Simulation summary

## wurtzite AlN (P6$_{3}$mc), complex formed by B replacing Al and Zr replacing Al, charge -1, spin 1, about Cs symmetry, nucleus: Zr with 5 N at 2.13 to 2.60 Å, part of the defect and with the most spin
DD-PBE0 on HSE06 geometries results
remark: sensitive to the k-mesh
Voronoi spin population of the atom: 0.968 electrons

## alpha-Al$_{2}$O$_{3}$, complex formed by Ga replacing Al and Mg replacing Al, charge +2, spin 3/2, about C1 symmetry, nucleus: Ga with 6 O at 1.87 to 2.08 Å, part of the defect, 4.92 Å from the atom with the most spin
DD-PBE0 on HSE06 geometries results
Voronoi spin population of the atom: 0.000 electrons

## ordered Hf$_{0.5}$Zr$_{0.5}$O$_{2}$ (Pc), complex formed by Si replacing Hf and Si replacing Hf, polar orthorhombic phase, Hf and Zr in alternate (001) planes, charge +1, spin 1/2, about C1 symmetry, nucleus: Si with 5 O at 1.68 to 1.81 Å, part of the defect, 1.81 Å from the atom with the most spin
DD-PBE0 on HSE06 geometries results
remark: a lower, rearranged state exists
Voronoi spin population of the atom: -0.013 electrons

## monoclinic ZrO$_{2}$, Ir replacing Zr, charge -2, spin 1/2, about C1 symmetry, nucleus: Zr with 7 O at 2.05 to 2.34 Å, 3.63 Å from the atom with the most spin
r2SCAN on HSE06 geometries results
remark: this charge is never the stable one
Voronoi spin population of the atom: 0.008 electrons

## diamond-cubic Ge (Fd$\bar{3}$m), N–vacancy pair, at the measured lattice, charge -2, spin 1/2, about Cs symmetry, nucleus: Ge with 4 Ge at 2.45 to 2.49 Å, 4.33 Å from the atom with the most spin, mean of 2 alike
HSE06 results
remark: probably depends on the cell's size; sensitive to the k-mesh
Voronoi spin population of the atom: 0.037 electrons
spin-up minus spin-down s occupation in the atom's PAW sphere: 0.003 electrons
p-projected spin magnetization within the atom's PAW sphere: 0.019 electrons
d-orbital spin population in the atom's PAW sphere: 0.001 electrons

## 4H-SiC, complex formed by Sc replacing Si and vanadium replacing Si, 4H polytype, charge -1, spin 1/2, on the quasi-cubic site of Si and the quasi-cubic site of Si, about C1 symmetry, nucleus: Si with 4 C at 1.87 to 1.90 Å, 3.05 Å from the atom with the most spin, mean of 2 alike
HSE06 results
Voronoi spin population of the atom: 0.008 electrons
spin-up minus spin-down s occupation in the atom's PAW sphere: 0.003 electrons
p-projected spin magnetization within the atom's PAW sphere: 0.004 electrons

## wurtzite GaN (P63mc), Mg on Ga's site next to P on N's site, charge 0, spin 1/2, about C3v symmetry, nucleus: P with 3 Ga at 2.23 Å and 1 Mg at 2.49 Å, part of the defect and with the most spin
DD-PBE0 on HSE06 geometries results
Voronoi spin population of the atom: 0.527 electrons

## HfO$_{2}$ (Pca2$_{1}$), Ti replacing Hf, charge +1, spin 1/2, about C1 symmetry, nucleus: Hf with 7 O at 2.03 to 2.26 Å, 2.26 Å from the atom with the most spin
PBEsol on HSE06 geometries results
remark: a lower, rearranged state exists; the electron may be partly the host's own
Voronoi spin population of the atom: -0.003 electrons

## HfSiO$_{4}$ (I4$_{1}$/amd), complex formed by antisite Si on the Hf sublattice and antisite Si on the Hf sublattice, charge +3, spin 3/2, about C1 symmetry, nucleus: Si with 4 O at 1.60 to 1.67 Å, part of the defect, 4.03 Å from the atom with the most spin
HSE06 results
Voronoi spin population of the atom: 0.000 electrons

## α-quartz SiO$_{2}$, complex formed by Zr replacing Si and interstitial F, charge 0, spin 1/2, about C1 symmetry, nucleus: Si with 4 O at 1.60 to 1.62 Å, 4.58 Å from the atom with the most spin
PBEsol on HSE06 geometries results
Voronoi spin population of the atom: 0.000 electrons

## diamond cubic Si (Fd$\bar{3}$m), substitutional W dopant, charge -1, spin 1/2, about D2d symmetry, nucleus: Si with 4 Si at 2.35 to 2.36 Å, 5.95 Å from the atom with the most spin, mean of 4 alike
DD-PBE0 on HSE06 geometries results
Voronoi spin population of the atom: 0.005 electrons

## zincblende Si$_{0.5}$Ge$_{0.5}$, complex formed by Ga replacing Si and a vacancy on the Si sublattice, an ordered alloy, charge 0, spin 1/2, about C1 symmetry, nucleus: Ge with 2 Si at 2.43 to 2.45 Å and 1 Ga at 2.56 Å, 3.63 Å from the atom with the most spin
PBEsol on HSE06 geometries results
Voronoi spin population of the atom: 0.050 electrons